First-principles data

rhombohedral CdAlSbSe in R3m; r²SCAN+rVV10; density ρ: 4.93 g/cm^3; energy above the convex hull of competing phases: -15 meV/atom; atomisation energy per atom: 3.16 eV/atom
orthorhombic TiCoSi in Pnma; DFT-r2SCAN; density ρ: 5.80 g/cm^3; energy above the convex hull of competing phases: -39 meV/atom; atomisation energy per atom: 5.44 eV/atom; total DOS at the Fermi energy: 0.43 per eV per atom
BaY2O4 in Pnma; DFT-r2SCAN; density ρ: 5.77 g/cm^3; energy above the convex hull of competing phases: -29 meV/atom; atomisation energy per atom: 6.68 eV/atom
tetragonal BaYTl2 in P4/mmm; r²SCAN+rVV10; density ρ: 8.36 g/cm^3; energy above the convex hull of competing phases: 12 meV/atom; atomisation energy per atom: 3.34 eV/atom; total DOS at the Fermi energy: 0.62 per eV per atom
tetragonal Cd5OS4 in I-4m2; DFT-r2SCAN; density ρ: 5.07 g/cm^3; energy above the convex hull of competing phases: 48 meV/atom; atomisation energy per atom: 2.85 eV/atom
B2 magnesium oxide; DFT-r2SCAN; density ρ: 3.71 g/cm^3; energy above the convex hull of competing phases: 810 meV/atom; atomisation energy per atom: 4.44 eV/atom [measured: MgO (Fm-3m): cohesive energy 1000 kJ/mol, or 5.182 eV per atom (not a direct heat of vaporisation); MgO (magnesia, Fm-3m): density 3.58 g/cm³]
tetragonal La4SnBi2 in I-42d; r²SCAN+rVV10; density ρ: 7.63 g/cm^3; energy above the convex hull of competing phases: 8 meV/atom; atomisation energy per atom: 4.71 eV/atom; total DOS at the Fermi energy: 0.78 per eV per atom
triclinic AgZr7O16 in P1; DFT-r2SCAN; density ρ: 6.09 g/cm^3; energy above the convex hull of competing phases: 96 meV/atom; atomisation energy per atom: 6.87 eV/atom